Calculated properties

Calculations on Zr8Cu2GaPd (P422) with AM05 yield a theoretical band gap of 0.0 eV.

With HISS, we obtain for the Al2Ga2InSb5 (010) surface (Cm, monoclinic) (4.4 Å thick film) a theoretical band gap of 1.9 eV.

Calculations on Ba3Mg2 (P4/mmm) with HSE03 yield a theoretical band gap of 0.0 eV.

Calculations on a slab model of the (001) surface of Pt2Fe2V (t_film ≈ 8 Å, surface ∥ parent {110}_tet) with DFT-LDA (remark: doubtful) yield a theoretical band gap of 0.0 eV.

Calculations on the ZnCrTi2 (110) surface (P4/mmm, tetragonal) (10.8 Å thick film) with HSE yield a theoretical band gap of 0.0 eV.

With MS2, we obtain for the ordered Mg0.5Cd0.5Te (100) surface (Pmn21, orthorhombic) (11.4 Å thick film) a theoretical band gap of 2.4 eV.

Calculations on the (11-20) surface of YAgOSe (R-3m) (5.9 Å film) with HSE (remark: doubtful: the cells may differ in a second way, such as a distortion that only some of them made, so their differences needn't come from the stated change) yield a theoretical band gap of 2.3 eV.

With r2SCAN+rVV10, we obtain for InAuTe2 (Pccm, orthorhombic) a theoretical band gap of 0.6 eV.

Calculations on the HgNaPS4 (100) surface (I-4, tetragonal) (6.3 Å thick film) with HSE yield a theoretical band gap of 3.3 eV.

Calculations on the La3CSb (10-10) surface (P63/mmc, hexagonal) (12.1 Å thick film) with HISS yield a theoretical band gap of 0.0 eV.

With M05-2X, we obtain for AlIn4P3Sb2 (Imm2, orthorhombic) a theoretical band gap of 2.7 eV.

With DFT-LDA, we obtain for the (100) surface of K3Na2I5 (Immm) (9.5 Å film) a theoretical band gap of 3.0 eV.

Calculations on an ultrathin sheet of HfSbTe4 (C2/m, monoclinic) (layer number N = 1) with r2SCAN+rVV10 yield a theoretical band gap of 0.0 eV.

With HISS, we obtain for the Ga2PdSc3 (101) surface (P4/mmm, tetragonal) (9.4 Å thick film) a theoretical band gap of 0.0 eV.

Calculations on Li2TeI6 (R-3, rhombohedral) with HSE12s yield a theoretical band gap of 2.7 eV.

Calculations on Pb2GeBr6 (P-31m, trigonal) with HSE yield a theoretical band gap of 3.0 eV.